Computed values

## orthorhombic Hf2ZrScNb4 (space group Cmm2), 2/2 SL
DFT (r2SCAN) results
mean distance from Sc to its 14 nearest neighbours: 3.273 Å